Computed values

Experiment gives Ga (Cmce) a mean surface energy of 0.77 J/m² (293 K). Calculations on Ga (0 0 1) (Cmce) (13.4 Å thin film) with rSCAN (remark: doubtful: it includes the strain energy of another functional's geometry) yield a surface energy of 0.73 J/m². With RPBE, we obtain for a neutral Y-on-Ta antisite (site 1 of 2) in LaYTa2O8 (C2) (24-atom cell, from the pure elements) (remark: doubtful: it includes the strain energy of another functional's geometry) a defect formation energy of 4.12 eV. Calculations on N at the O position (N_O) in scheelite-type HfGeO4 (1 out of 16) with DFT (PBEsol) yield a theoretical widest gap near the Fermi level of 2.870 eV and a theoretical gap between filled and empty levels of 0.766 eV. With DFT (PBEsol), we obtain for TiRuNiAl (1 1 0) (P4mm) (4.3 Å thin film) a surface energy of 2.12 J/m². With DFT (PBE), we obtain for Fe2PtNi (1 1 0) (Pmmm) (4.3 Å thin film) a work function of 4.81 eV. Calculations on a neutral vacancy on the Ga sublattice (V_Ga) (site 2 of 2) in YGa4AlN6 (Cm) (36-atom simulation cell) with PBE0@PBE yield a theoretical gap between filled and empty levels of 1.887 eV, a net spin moment of the cell of 3 μB and a largest spin moment on one atom of 0.254 μB. Calculations on CdZnAl2Ga2O8 (C2/m) with DFT (PBE) yield an energy of mixing from CdZnGa4O8 and CdZnAl4O8 in the C2/m structure of 16.65 meV/atom. With DFT (PBE), we obtain for IrPd3 (Pm-3m) a volume of 15.0 Å³ per atom. In experiments on GaS (P63/mmc), the band gap is 2.5 eV. With r2SCAN+D3(BJ), we obtain for GaS (P-6m2) a theoretical band gap of 1.83 eV. Calculations on a neutral native N interstitial (N_i) in InGaN2 (Cm) (36-atom simulation cell) with DFT (PBEsol) yield a largest shift of a host atom of 0.566 Å. With DFT (PBEsol), we obtain for ScInAlN3 (Cm) a mean distance from Al to its 5 nearest neighbours of 2.100 Å. With HSE06@PBE, we obtain for GeSiO4 (Cmmm) a theoretical widest gap near the Fermi level of 4.638 eV and a theoretical gap between filled and empty levels of 4.638 eV. Calculations on a neutral N vacancy (next to 3 Al and 3 Ga) in GaAl2N3 (P-3m1) (24-atom cell) with r2SCAN meta-GGA (remark: doubtful) yield a net spin moment of the cell of 0.125 μB and a largest spin moment on one atom of 0.013 μB. With DFT (PBEsol), we obtain for NdCo2Ge2 (1 0 1) (I4/mmm) (7.3 Å thin film) (remark: not the ground state) a theoretical band gap of 0.00 eV. With DFT-LDA, we obtain for a (10-10) surface slab of InN (approximately 12 Å thick, with Al on the outermost In sites) an ionization potential of 5.53 eV. With DFT (PBEsol), we obtain for Br at the S position (Br_S) (next to 5 Pb and 1 Sn) in Pb5SnS3Se3 (P1) (1 out of 6) a lattice constant a of 4.292 Å, a lattice constant b of 7.398 Å, a lattice constant c of 11.13 Å, a mean distance from the doped site to its 6 nearest neighbours of 3.131 Å and a change in volume per atom of 2.119 %.